{"formula": "threefold-coordinated N with a dangling bond (bonded to three Ga) near Si₃N₄/GaN interfaces on polar GaN faces", "case": "0.8 Å into the GaN from interface 2, the N face, (000-1), of GaN against Si3N4, total charge 0, reaction: N• + H2 → N-H + H", "xc": "HSE06 hybrid DFT", "remark": "one path at one site in one model; the released atom ends up bonded, not free; not checked against measurements", "transition-state energy, ETS, with the bare neutral dangling bond and H₂ in the gas phase as the energy zero [eV]": 0.64, "ΔE_rxn (separated reactants → separated products) [eV]": -0.36}